Calculated properties

With EAM (force field), we obtain for Fe1 Ni2 Pt1 (R-3m) a lowest zone-centre optic mode frequency (negative when imaginary) of 65.25 cm⁻¹.
Calculations on 1T-TiSe2 (P-3m1) (+2% biaxial strain in the (0001) plane, other dimensions held) with r2SCAN+D3(BJ) yield a lowest zone-centre optic mode frequency (negative when imaginary) of 124.8 cm⁻¹.
With MACE-MPA-0 (machine-learned potential), we obtain for Na2 Ni1 O2 (I4/mmm) (remark: doubtful: it relaxed to a cell whose proportions differ from the given one's by over 8%) a lowest zone-centre optic mode frequency (negative when imaginary) of 117.4 cm⁻¹.
With PET-OMat-S (machine-learned potential), we obtain for ordered Mg$_{0.5}$Cd$_{0.5}$Te (P-4m2) (-1.6% uniaxial strain along [001]) a lowest zone-centre optic mode frequency (negative when imaginary) of 44.50 cm⁻¹.
With PBE, we obtain for hcp Pb a lowest zone-centre optic mode frequency (negative when imaginary) of 24.51 cm⁻¹.
Calculations on ordered Ga$_{0.5}$Al$_{0.5}$As$_{0.5}$Sb$_{0.5}$ (I2$_1$2$_1$2$_1$) with LDA yield a lowest zone-centre optic mode frequency (negative when imaginary) of 69.83 cm⁻¹.
Calculations on Al1 N3 Sc2 (Immm) with CHGNet 0.3.0+D3(BJ) (machine-learned potential) yield a lowest zone-centre optic mode frequency (negative when imaginary) of 188.1 cm⁻¹.
With MACE-MPA-0 (machine-learned potential), we obtain for Nb2 Si4 Ti1 V1 (Pmm2) (remark: doubtful: it relaxed to a cell whose proportions differ from the given one's by over 8%) a lowest zone-centre optic mode frequency (negative when imaginary) of -63.71 cm⁻¹.